Simulation summary

rev-vdW-DF2 predicts that the reaction 3/10 Mo3Si(s) + MoCl5(g) → 19/10 MoCl2(s) + 3/10 SiCl4(g) (remark: this method missed its lab check, putting depositions too far uphill) has an electronic energy change of the reaction, ΔE of -2.72 eV, a reaction Gibbs energy at 200 °C with all gaseous species at partial pressures of 1 bar of -1.80 eV, a reaction Gibbs energy at 300 °C with all gaseous species at partial pressures of 1 bar of -1.62 eV and a reaction Gibbs energy at 400 °C with all gaseous species at partial pressures of 1 bar of -1.44 eV.
RPBE-D3//r²SCAN+rVV10 predicts that SiH2(NHtBu)2 adsorbed on hydroxylated anatase TiO2(001), with 4.7 terminal OH per nm² (coverage 0.39 per nm², reacted: its Si on 1 O, rearranged, and in the adsorbate 1 Si-H bond opened and 1 N-H bond formed) (remark: not checked against measurements; electrons probably enter the slab's conduction band, so it's sensitive to the cell and method; the real surface's reconstruction is left out; other products may be lower) has a reactive adsorption energy E$_{ads}$ vs. gas-phase adsorbate (more negative = stronger binding) of -1.63 eV.
r²SCAN+rVV10//rev-vdW-DF2 gives the reaction CH2NH2* → CHNH2* + H* on Si-terminated NiSi2(111) (remark: the same calculation in rev-vdW-DF2 missed its lab check) an activation energy from the adsorbed reactant of 1.40 eV.
RPBE//rev-vdW-DF2 predicts that the reaction 3 TiSi(s) + Si3H8(g) → 3 TiSi2(s) + 4 H2(g) (remark: not checked against measurements) has an electronic energy change of the reaction, ΔE of -0.43 eV, a reaction Gibbs energy at 200 °C with all gaseous species at partial pressures of 1 bar of -1.94 eV, a reaction Gibbs energy at 300 °C with all gaseous species at partial pressures of 1 bar of -2.22 eV and a reaction Gibbs energy at 400 °C with all gaseous species at partial pressures of 1 bar of -2.50 eV.